amorphous In-Ga-Zn-O (In:Ga:Zn = 2:1:1), O atom (neighbours Ga at 1.90 Å (which has 3 O), Zn at 2.02 Å (4 O), In at 2.21 Å (6 O), In at 2.22 Å (6 O); 2.51 Å from the defect) at an O vacancy (charge +1; the missing O was bonded to 1 In and 2 Ga; nearest metals Ga at 1.8 Å, In at 2.0 Å, Ga at 2.2 Å, Zn at 3.4 Å and In at 3.6 Å) by r2SCAN (remark: not checked against measurements; a learned potential made the glass; this form is never the stable one in HSE06) -> isotropic ¹⁷O hyperfine coupling -44.6 MHz, principal ¹⁷O hyperfine value (smallest in size) -36.6 MHz, principal ¹⁷O hyperfine value (middle in size) -36.7 MHz, principal ¹⁷O hyperfine value (largest in size) -60.4 MHz
amorphous In-Ga-Zn-O (In:Ga:Zn = 1:1:2), O atom (neighbours Ga at 1.84 Å (which has 3 O), Ga at 1.92 Å (5 O), In at 2.21 Å (6 O); 2.84 Å from the defect) at an O vacancy (charge +1; the missing O was bonded to 1 Ga and 2 Zn; nearest metals Ga at 1.8 Å, Zn at 2.0 Å, Zn at 2.4 Å, Zn at 3.5 Å and Zn at 3.7 Å) by HSE06 on r²SCAN geometries (remark: not checked against measurements; a learned potential made the glass; this form is never the stable one in HSE06) -> isotropic ¹⁷O hyperfine coupling -66.3 MHz, principal ¹⁷O hyperfine value (smallest in size) -53.6 MHz, principal ¹⁷O hyperfine value (middle in size) -54.1 MHz, principal ¹⁷O hyperfine value (largest in size) -91.3 MHz
amorphous InGaZnO4 of low density (4.75 g/cm³), O atom (neighbours Zn at 1.90 Å (which has 4 O), In at 2.07 Å (5 O), In at 2.08 Å (4 O); 2.48 Å from the defect) at an O vacancy holding two H (charge +1; as two H on metals; the missing O was bonded to 2 In and 1 Ga; nearest metals Ga at 1.7 Å, In at 2.0 Å, In at 2.4 Å, Ga at 3.3 Å and Zn at 3.9 Å) by HSE06 on r²SCAN geometries (remark: a learned potential made the glass; the structure isn't a minimum in HSE06; this form is never the stable one in HSE06) -> isotropic ¹⁷O hyperfine coupling -35.7 MHz, principal ¹⁷O hyperfine value (smallest in size) -27.1 MHz, principal ¹⁷O hyperfine value (middle in size) -27.8 MHz, principal ¹⁷O hyperfine value (largest in size) -52.3 MHz
indium zinc oxide (amorphous, 5 In per 1 Zn), O atom (neighbours In at 2.09 Å (which has 5 O), In at 2.17 Å (6 O), In at 2.22 Å (5 O); 3.27 Å from the defect) at an O vacancy (charge +1; the missing O was bonded to 3 In; nearest metals In at 2.3 Å, In at 2.4 Å, In at 2.8 Å, In at 3.0 Å and In at 3.2 Å) by HSE06 on r²SCAN geometries (remark: not checked against measurements; a learned potential made the glass; it may ionize in a larger cell; this form is never the stable one in HSE06) -> isotropic ¹⁷O hyperfine coupling -52.9 MHz, principal ¹⁷O hyperfine value (smallest in size) -42.4 MHz, principal ¹⁷O hyperfine value (middle in size) -43.7 MHz, principal ¹⁷O hyperfine value (largest in size) -72.4 MHz
gallium zinc oxide (amorphous, 5 Ga per 1 Zn), O atom (neighbours Ga at 1.87 Å (which has 4 O), Ga at 1.90 Å (3 O), Zn at 2.05 Å (4 O), Zn at 2.23 Å (5 O); 3.41 Å from the defect) at an O vacancy (charge +1; the missing O was bonded to 3 Ga; nearest metals Ga at 2.0 Å, Ga at 2.4 Å, Ga at 2.5 Å, Ga at 3.1 Å and Zn at 3.5 Å) by LAK on r²SCAN geometries (remark: not checked against measurements; a learned potential made the glass; this form is never the stable one in HSE06) -> isotropic ¹⁷O hyperfine coupling -86.0 MHz, principal ¹⁷O hyperfine value (smallest in size) -76.0 MHz, principal ¹⁷O hyperfine value (middle in size) -76.0 MHz, principal ¹⁷O hyperfine value (largest in size) -106 MHz
gallium zinc oxide (amorphous, 1 Ga per 5 Zn), O atom (neighbours Zn at 1.82 Å (which has 3 O), Zn at 1.94 Å (4 O), Zn at 1.94 Å (4 O); 3.07 Å from the defect) at an O vacancy holding one H (charge 0; as H on metal; the missing O was bonded to 1 Ga and 3 Zn; nearest metals Ga at 1.7 Å, Zn at 2.1 Å, Zn at 2.1 Å, Zn at 2.5 Å and Ga at 3.2 Å) by r2SCAN (remark: not checked against measurements; a learned potential made the glass; this form is never the stable one in HSE06) -> isotropic ¹⁷O hyperfine coupling -34.7 MHz, principal ¹⁷O hyperfine value (smallest in size) -24.7 MHz, principal ¹⁷O hyperfine value (middle in size) -24.9 MHz, principal ¹⁷O hyperfine value (largest in size) -54.5 MHz
amorphous In-Ga-Zn oxide (In:Ga:Zn = 1:3:2), O atom (neighbours Ga at 1.90 Å (which has 3 O), Ga at 2.14 Å (5 O), In at 2.20 Å (5 O), In at 2.21 Å (5 O); 2.29 Å from the defect) at an O vacancy (charge +1; the missing O was bonded to 1 In, 1 Ga and 2 Zn; nearest metals Ga at 1.6 Å, Zn at 1.9 Å, Zn at 2.3 Å, In at 2.7 Å and Ga at 3.5 Å) by LAK on r²SCAN geometries (remark: not checked against measurements; a learned potential made the glass; this form is never the stable one in HSE06) -> isotropic ¹⁷O hyperfine coupling -48.7 MHz, principal ¹⁷O hyperfine value (smallest in size) -38.7 MHz, principal ¹⁷O hyperfine value (middle in size) -38.9 MHz, principal ¹⁷O hyperfine value (largest in size) -68.4 MHz
amorphous In-Ga-Zn-O (In:Ga:Zn = 1:3:6), O atom (neighbours Zn at 2.09 Å (which has 4 O), Ga at 2.12 Å (4 O), In at 2.16 Å (5 O), Zn at 2.32 Å (5 O); 2.39 Å from the defect) at an O vacancy (charge +1; the missing O was bonded to 2 Ga and 1 Zn; nearest metals Ga at 1.5 Å, Ga at 1.6 Å, Zn at 3.0 Å, Zn at 3.1 Å and Zn at 3.5 Å) by HSE06 on r²SCAN geometries (remark: not checked against measurements; a learned potential made the glass; this form is never the stable one in HSE06) -> isotropic ¹⁷O hyperfine coupling -107 MHz, principal ¹⁷O hyperfine value (smallest in size) -90.0 MHz, principal ¹⁷O hyperfine value (middle in size) -91.0 MHz, principal ¹⁷O hyperfine value (largest in size) -139 MHz